the reaction CoH(PF3)4* → CoH(PF3)3* + PF3* on Co/Si-terminated CoSi(100) precovered with 14.1 Si per nm², 1.56 nm² cell
functional: harmonic transition-state theory on r²SCAN+rVV10//rev-vdW-DF2
remark: the same calculation in rev-vdW-DF2 missed its lab check on clean surfaces' barriers; the slab's lower magnetic state isn't used; may be too fast, as any rise to the separated fragments isn't counted
log10 k_fwd (s⁻¹) at 200 °C: -3.4
log10 k_fwd (s⁻¹) at 300 °C: -0.8
log10 k_fwd (s⁻¹) at 400 °C: 1.0
log₁₀ of the surface reaction probability per collision from the gas phase at 300 °C: -12.7